First-principles data

According to r²SCAN, hexagonal Ag3In in P63/mmc has a net magnetic moment of 0.00 μB per atom.
According to PBEsol, quasi-harmonic to first order, hexagonal TiZr5 in P-62m has a mean linear thermal expansion at 300 K by PBEsol of 6.4 10⁻⁶/K, a mean linear thermal expansion from 300 to 1000 K by PBEsol of 6.8 10⁻⁶/K, a mean Grüneisen parameter at 300 K by PBEsol of 1.00 and a thermal pressure coefficient at 300 K by PBEsol of 1.90 MPa/K.
At the PBEsol, fully quasi-harmonic level, rhombohedral CTeThY in R3m shows a mean linear thermal expansion at 300 K in the full quasi-harmonic approximation by PBEsol of 9.3 10⁻⁶/K.
According to r²SCAN+rVV10, for the best-conducting or the mean polarisation, hexagonal I3RbSc in P63/mmc has an energy of the lowest plasmon for the best-conducting or the mean polarisation of 1.35 eV.
According to HSE, orthorhombic AlLiMg2O4 in Cmmm has a calculated least direct gap of 7.32 eV.
According to r²SCAN, rhombohedral HgMg4O5 in R-3m has a volume of 10.7 Å³ per atom.
According to r²SCAN, rhombohedral F3LiSn in R3m has a formation energy of -2.70 eV per atom.
At the r²SCAN level, tetragonal BiLiO4Pd2 in P4/nmm shows a mean lattice thermal conductivity with one isotope of each element at 300 K by the Boltzmann equation in r2SCAN of 13.70 W/(m K) and a share of the heat-carrying phonons' scattering that is by four-phonon collisions at 300 K by the Boltzmann equation in r2SCAN of 4 %.
At the r²SCAN level, trigonal K2O8RbScV2 in P-3m1 shows a formation energy of -2.79 eV per atom.
At the r²SCAN level, monoclinic B2O5Sr2 in C2/c shows a net magnetic moment of 0.00 μB per atom.
At the r²SCAN+rVV10 level, MoTe in P63/m shows a formation energy of -0.24 eV per atom.
According to GGA-PBEsol, tetragonal B2Fe2Tb in I4/mmm has a density of 8.16 g/cm³ and a states at Fermi level of 0.59 per eV per atom.
According to r²SCAN+rVV10, tetragonal GeTeTh in P4/nmm has a formation energy of -1.11 eV per atom.
At the r²SCAN+rVV10 level, orthorhombic CCe2O6 in Cmcm (spin-paired calculation) shows a density of 6.30 g/cm³ and a cohesive energy of 6.58 eV/atom.
According to DD-RSH-CAM with spin-orbit coupling, Pb2SnBr6 in C2/m has a calculated excess of the least direct gap over the band gap by DD-RSH-CAM of 0.29 eV.
According to PBEsol, at 300 K with vibrations, monoclinic B4BeNi4 in C2/m has a volume at 300 K with vibrations by PBEsol of 7.90 Å³ per atom.
According to r²SCAN, monoclinic BiHLa4O9S3 in Pc has a density of 5.61 g/cm³, an energy above competing phases of 37 meV/atom and a cohesive energy of 5.65 eV/atom.
At the PBEsol, quasi-harmonic to first order level, tetragonal BrClCsLi in P4/nmm shows a mean linear thermal expansion at 300 K by PBEsol of 55.5 10⁻⁶/K, a mean Grüneisen parameter at 300 K by PBEsol of 2.00 and a thermal pressure coefficient at 300 K by PBEsol of 2.67 MPa/K.
At the GW (G0W0@r²SCAN) level, orthorhombic I2Nb2SSe in Imm2 shows a calculated band gap of 0.88 eV.
At the r²SCAN+D4 level, tellurantimony (Sb2Te3) shows a calculated least direct gap of 0.36 eV.
At the r²SCAN level, rhombohedral AuGa8 in R-3m shows a volume of 18.5 Å³ per atom.
At the a fit to the RPA's screening (on r²SCAN's bands) level, rhombohedral Al2MgSe4 in R-3m shows an inverse range of the screening of 1.19 Å⁻¹.
According to DD-r²SCANH with spin-orbit coupling, tetragonal Se2Sn in P42/nmc has an excess of the least direct gap over the band gap by DD-r2SCANH of 0.00 eV.
According to linear response in PBEsol, tetragonal Ba2Cl2CuS2 in I4/mmm has an electron-phonon coupling λ of 0.31.
According to r²SCAN, Na3MoN3 in Cc has a volume of 15.1 Å³ per atom.
At the GGA-PBE level, tetragonal In4KRh2 in P4/mmm shows a formation energy of -0.18 eV per atom.
At the r²SCAN level, orthorhombic CaCuIn2 in Cmcm shows a density of 6.26 g/cm³, an energy above competing phases of 39 meV/atom, a cohesive energy of 3.10 eV/atom and a states at Fermi level of 0.28 per eV per atom.
According to r²SCAN+rVV10, orthorhombic InO4PZn in Pna21 has a formation energy of -1.97 eV per atom.
At the r²SCAN level, Al4Ge4Si3As5 in P-4m2 shows a density of 3.96 g/cm³, an energy above competing phases of 76 meV/atom, a cohesive energy of 3.89 eV/atom and a states at Fermi level of 0.21 per eV per atom.
According to r²SCAN+rVV10, from the optical spectrum, orthorhombic AlIr2Lu2 in Immm (wavelength: 633, thickness: 10) has a plasma energy of the free electrons of 3.96 eV.
At the r²SCAN level, trigonal K2LiNaO8S2 in P3 shows an electronic permittivity of 2.34, a lowest optical vibration of 53 cm⁻¹, a highest vibration at Γ, with the longitudinal shift of 1249 cm⁻¹ and a polar coupling factor 1/ε∞ − 1/ε0 of 0.342.
At the r²SCAN level, Al2SiCN2 in Imm2 shows a density of 3.24 g/cm³, an energy above competing phases of 86 meV/atom and a cohesive energy of 5.94 eV/atom.